* a bilayer of MoSiGeN4 (N-Si-N-Mo-N-Ge-N from the bottom) on MoSi2N4 midway between AbBcBbA BaAcAaB and AbBcBbA CbBaBbC stacking, sites lettered from the bottom, anions in capitals, strained to a common lattice: LDA (remark: not checked against measurements) energy relative to AbBcBbA BaAcAaB stacking 35.51 meV per unit cell, interlayer spacing between the facing atomic planes 3.110 Å, electrostatic potential step (vacuum above minus below) -568.5 mV
* bilayer of WSiGeN4 (N-Si-N-W-N-Ge-N from the bottom) on WSi2N4 in AbBcBbA CbBaBbC stacking, stacking listed bottom to top, anions in uppercase, layers strained to a common in-plane lattice constant: optB86b-vdW (remark: not checked against measurements) energy relative to AbBcBbA BaAcAaB stacking 43.45 meV per unit cell, interlayer spacing between the facing atomic planes 3.118 Å, electrostatic potential step (vacuum above minus below) -542.6 mV, interlayer shear mode of rigid layers 7.5 cm-1, interlayer breathing mode of rigid layers 25.1 cm-1